Calculated properties

Cs4SrCl6 (space group R-3c) by r2SCAN+rVV10 → electron effective mass in the ab plane 0.47 m0, electron effective mass along the c axis 0.46 m0